Simulation summary

According to LDA, Rb4ZnHgCl8 (Pm, monoclinic) (remark: doubtful: it includes the strain energy of another functional's geometry) has a formation energy per atom of -1.69 eV per atom.

According to r2SCAN, AlIn5NAs5 (Pm, monoclinic) has a formation energy per atom of -0.26 eV per atom.

According to PBE, Hf2Zr3TiN6 (Cm, monoclinic) (remark: doubtful: it includes the strain energy of another functional's geometry) has a formation energy per atom of -1.72 eV per atom.

According to rVV10, germanium(II) sulfide (GeS) (F-43m, cubic) has a formation energy per atom of -0.12 eV per atom. In the lab, GeS (Pnma) shows a formation enthalpy of -69 kJ/mol (298 K).

At the LDA level, NbReS2Se2 (P-6m2, hexagonal) shows a formation energy per atom of -0.68 eV per atom.

At the r2SCAN level, Sn2SiC (Cm, monoclinic) shows a formation energy per atom of 0.40 eV per atom.

At the PET-OMAD-S (machine-learned potential) level, Hg2Ca2AsSb (P4mm) shows a formation energy per atom of -0.52 eV per atom.

At the PBE level, RhNiCu (I4mm, tetragonal) shows a formation energy per atom of 0.07 eV per atom.